First-principles data

With r2SCAN+rVV10, we obtain for a neutral N interstitial in RhBi4 (C2/m) (30-atom cell, Rh-rich) (remark: doubtful: it includes the strain energy of another functional's geometry) an E_form of 1.92 eV. Calculations on BaSiS3 (C2/m, No. 12) with mTASK yield a median of the optical transition energies of 9.136 eV. With r²SCAN, we obtain for a (001)-oriented surface of Rh2Ni3 (Immm, No. 71) (6.4 Å thick film) a density of states N(E) averaged over approximately E_F ± 0.2 eV of 1.083 states/eV per atom, a spin polarization around the Fermi energy of -64.54 % and a maximum local spin moment of 1.123 Bohr magnetons. Calculations on a (100)-oriented surface of In3Ga2PSb4 (Imm2, No. 44) (4.4 Å thick film) with HSE06 yield an ionization potential (IP) of 5.05 eV. Calculations on a Cl atom occupying an I lattice site (Cl_I) in RbAgI2 (I-4m2, No. 119) (1/18 substitution) with LDA yield a calculated max. energy gap near E_F of 2.013 eV and a calculated ε(lowest unoccupied) − ε(highest occupied) of 2.013 eV. With HSE06, we obtain for the (110) surface of Ca5AuZn4 (P4/mmm) (5.1 Å film) a density of states N(E) averaged over approximately E_F ± 0.2 eV of 0.459 states/eV per atom. With mBEEF, we obtain for a Cl atom occupying a N lattice site (Cl_N) (next to 5 Ti and 1 V) in Ti5VC3N3 (Pm, No. 6) (1/6 substitution) a density of states N(E) averaged over approximately E_F ± 0.4 eV of 0.352 states/eV per atom. Calculations on an O atom occupying a S lattice site (O_S) in 1T-NbS2 (1/18 substitution) with LDA yield a density of states N(E) averaged over approximately E_F ± 0.4 eV of 0.489 states/eV per atom. With PBEsol+DMFT, we obtain for Mn6FeCo (P4/mmm, No. 123) a maximum long-time d-shell magnetic moment in the paramagnetic phase of 0.696 Bohr magnetons and a largest instantaneous d-shell magnetic moment of 2.161 Bohr magnetons. Calculations on In5AsSb4 (I-4) with r²SCAN yield a calculated ε(lowest unoccupied) − ε(highest occupied) of 0.000 eV. With HSE06, we obtain for a (110)-oriented surface of Hf2Nb2Zn (I4/mmm, No. 139) (7.0 Å thick film) a density of states N(E) averaged over approximately E_F ± 0.2 eV of 0.550 states/eV per atom. Calculations on UIrGa5 (P4/mmm, No. 123) with PBEsol yield a density of states N(E) averaged over approximately E_F ± 0.4 eV of 0.848 states/eV per atom. With r2SCAN+SOC, we obtain for the (110) surface of La8AgCu2 (C2/m) (14.8 Å film) a work function Φ of 2.66 eV. With PBEsol+DMFT, we obtain for a neutral Pt vacancy (V_Pt) (site 1 of 4) in Sc2CrPt9 (P4/mmm, No. 123) (24-atom supercell) a maximum long-time d-shell magnetic moment in the paramagnetic phase of 3.795 Bohr magnetons and a largest instantaneous d-shell magnetic moment of 3.984 Bohr magnetons. Calculations on a P atom occupying a Se lattice site (P_Se) in Cu3AsSe4 (P-43m, No. 215) (doped with 25% phosphorus) with r2SCAN+D4 yield a density of states N(E) averaged over approximately E_F ± 0.4 eV of 0.434 states/eV per atom. Calculations on a neutral Zn vacancy (V_Zn) in Ca2ZnNSb (P4/mmm, No. 123) (30-atom cell, μ_i = μ_i(pure element)) with LDA (remark: doubtful: it includes the strain energy of another functional's geometry) yield an E_form of 0.80 eV. Calculations on a (010)-oriented surface of Ge3Se2Te (P21/m, No. 11) (10.1 Å thick film) with vdW-DF2 yield a CBM depth below vacuum of 4.58 eV. With TASK, we obtain for the (11-20) surface of CsTlTe (P3m1) (12.4 Å film) a calculated E_g (direct) of 2.333 eV. With BEEF-vdW, we obtain for an Y atom occupying a Cr lattice site (Y_Cr) in cubic Laves phase TiCr2 (1/16 substitution) a density of states N(E) averaged over approximately E_F ± 0.4 eV of 0.892 states/eV per atom. Calculations on a (11-20)-oriented surface of SrLaCu2As2 (P-3m1, No. 164) (4.2 Å thick film) with PBEsol yield a density of states N(E) averaged over approximately E_F ± 0.2 eV of 0.892 states/eV per atom. Calculations on a (110)-oriented surface of RhPd8 (I4/mmm, No. 139) (5.8 Å thick film) with HSE06 yield a work function Φ of 5.08 eV. Calculations on a sheet of SnPS3 (R-3, No. 148) (2 monolayers) with LDA yield an ionization potential (IP) of 5.94 eV. With r2SCAN+D3(BJ), we obtain for P substituting for Se (site 2 of 2) in SeO2 (Pmc21) (1 in 8) a calculated max. energy gap near E_F of 2.216 eV and a calculated ε(lowest unoccupied) − ε(highest occupied) of 2.216 eV. Calculations on a (10-11)-oriented surface of Eu2O2S (P-3m1, No. 164) (5.9 Å thick film) with PBEsol yield a density of states N(E) averaged over approximately E_F ± 0.2 eV of 1.405 states/eV per atom, a spin polarization around the Fermi energy of 99.97 % and a maximum local spin moment of 6.138 Bohr magnetons.